Calculated properties

Q: What does DFT (PBE) give for the (110) facet of Li2AgSn (F-43m) (7.0-Å-thick slab)?
A: The density of states N(E) averaged over approximately E_F ± 0.2 eV is 0.443 states/eV per atom.

Q: What does RPBE give for the (001) facet of CoCu2 (I4/mmm) (11.2-Å-thick slab)?
A: The density of states N(E) averaged over approximately E_F ± 0.2 eV is 0.899 states/eV per atom, the spin polarization ratio near the Fermi energy is -62.47 % and the largest local magnetic moment (spin contribution) is 1.688 Bohr magnetons.

Task: estimate the rev-vdW-DF2 result for a sheet of AlB5N6 (Cm) (2 layers) (remark: doubtful).
Answer: electron affinity (EA) 3.10 eV

Task: estimate the DFT (PBEsol) result for a bismuth dopant on a molybdenum site in a sheet of MoTe2 (with 8.33% bismuth).
Answer: thickness t measured between outermost atomic centres 4.236 Å, ⟨d⟩ from the doped site to its 8 NNs 3.091 Å and relative change in area per atom 2.620 %

Task: estimate the DFT (LDA) result for the (110) facet of ordered Sc0.5In0.5N (P4/mmm) (11.3-Å-thick slab).
Answer: mean nearest-neighbor separation 2.214 Å, film thickness t from the outermost nuclear positions 9.133 Å and shortest interatomic distance 2.143 Å

Task: estimate the DFT (LDA) result for a phosphorus dopant on a sulfur site (next to 3 Mo) in TaMoS4 (P-6m2) (1 out of 36).
Answer: density of states N(E) averaged over approximately E_F ± 0.4 eV 0.379 states/eV per atom

Task: estimate the PET-OMat-S (machine-learned potential) result for Sb substituting for S (site 1 of 3) in Ta2PdS6 (C2/m) (1 in 18) (remark: doubtful: it includes the strain energy of another functional's geometry).
Answer: ΔE_sub 2.09 eV

Q: What does SevenNet-l3i5 (machine-learned potential) give for PdIr3Co12 (P-6m2)?
A: The Debye temperature from elastic constants is 364.7 K.